{"formula": "Mo2Re2SSe7", "sg": "Cm", "case": "+1.6% uniaxial strain along [001]", "xc": "r2SCAN+rVV10", "density of states within about 0.4 eV of the Fermi level [states/eV per atom]": 0.176}
{"formula": "sodium iron sulfide NaFeS2", "sg": "No. 122", "xc": "r²SCAN", "largest spin moment on one atom [μB]": 3.485}
{"formula": "Ta4Fe3", "sg": "P6/mmm", "xc": "v2-sregTM", "net magnetic moment [μB per atom]": 0.62}
{"formula": "palladium aluminum gallium arsenide Pd10AlGaAs2", "sg": "No. 139", "xc": "GGA-PBEsol", "density of states within about 0.4 eV of the Fermi level [states/eV per atom]": 0.185, "shear modulus (Hill average) [GPa]": 72.94, "Young's modulus (Hill average) [GPa]": 193.0, "elastic constant C11 [GPa]": 295.3, "elastic constant C12 [GPa]": 110.2, "elastic constant C13 [GPa]": 140.6}
{"formula": "ZrTiCu", "sg": "P4/nmm", "xc": "GGA-PBEsol", "formation energy [eV per atom]": -0.12}
{"formula": "Ir-Co-Rh compound Ir3Co4Rh", "sg": "No. 99", "xc": "optPBE-vdW", "net magnetic moment [μB per atom]": 0.77}
{"formula": "CaCdMg2SeTe3", "sg": "No. 12", "xc": "GGA-PBEsol", "volume [Å³ per atom]": 26.4}
{"formula": "Hf-Ti-Pt-In compound HfTiPt9In", "sg": "No. 139", "xc": "SevenNet-0 (machine-learned potential)", "volume [Å³ per atom]": 16.2}
{"formula": "sodium copper manganese selenide NaCuMnSe2", "sg": "No. 8", "xc": "r²SCAN", "calculated band gap [eV]": 1.11}
{"formula": "C3Hf4Si", "sg": "No. 194", "xc": "PET-OMAD-S (machine-learned potential)", "bulk modulus [GPa]": 187}
{"formula": "n-butane (C4H10)", "case": "under 3 GPa", "xc": "r2SCAN+D3(BJ)", "mean electron effective mass [electron masses]": 1.81}
{"formula": "BiPTeZn", "sg": "No. 166", "xc": "rev-vdW-DF2", "volume [Å³ per atom]": 26.1}
{"formula": "O6P2PdSr", "sg": "No. 146", "xc": "rSCAN", "formation energy [eV per atom]": -2.07}
{"formula": "C4GeNb2Ti", "sg": "No. 156", "xc": "GGA-PBEsol", "bulk modulus [GPa]": 181}
{"formula": "Zn3HgSe4", "sg": "Cm", "xc": "r2SCAN+D4", "calculated band gap [eV]": 0.95}
{"formula": "gold manganese oxide AuMnO2", "sg": "No. 166", "xc": "PBEsol+SOC", "net magnetic moment [μB per atom]": 1.00}